Formula & Space group & System & Theory & Remark & Result \\
\hline
TiNbC & R$\bar{3}$m, #166 & - & PBEsol+DMFT & - & largest paramagnetic-state d-shell local moment at long times 0.108 μ_B; largest instantaneous d-shell magnetic moment 1.699 μ_B; mass enhancement m*/m 1.114 \\
Be$_6$S$_5$O & P31m, #157 & +1.6% equibiaxial strain in (0001), other strain components zero & PBEsol+D3(BJ) & - & calculated lowest direct bandgap 3.648 eV \\
Hf$_5$S & C2/m, #12 & - & r²SCAN & - & density of electronic states g(E) within roughly 0.2 eV on either side of the Fermi level 0.889 states/eV per atom \\
CsKRbLaI$_6$ & R3, #146 & - & SevenNet-0 (machine-learned potential) & - & elastic-constant Debye temperature T$_D$ 57.55 K \\
TiAu$_5$ & Cmmm, #65 & - & PBEsol & - & magnetic moment 0.10 μB/atom \\
ordered CdSe$_{0.6}$Te$_{0.4}$ & R3m, #160 & - & optB86b-vdW & doubtful: it includes the strain energy of another functional's geometry & ΔE$_f$ -0.47 eV/atom \\
SrZn$_2$GaSi & I4mm, #107 & +0.8% uniaxial deformation along [100] & HSE06 & - & calculated energy band gap 0.00 eV \\
CsBiTe$_2$ & R3m, #160 & - & PBEsol & - & ΔE$_f$ -0.61 eV/atom \\
Hf$_2$AuAg$_3$ & P4mm, #99 & - & r²SCAN & - & mean atomic volume 18.4 Å³/atom \\
NbRu$_3$Si$_4$ & R3, #146 & - & HSE06 & - & mean atomic volume 13.5 Å³/atom \\
TaGa$_3$ & Fmmm, #69 & - & r²SCAN & - & a-axis length 5.359 Å; unit-cell parameter b 5.358 Å; c lattice constant 8.671 Å; crystallographic density D$_x$ 10.41 g cm⁻³; ⟨d$_{NN}$⟩ 2.679 Å; average distance between Ga and its 12 nearest neighbours 2.812 Å \\
HfTaMo2 & P4/mmm & - & OFR2 & - & mean atomic volume 17.1 Å³/atom \\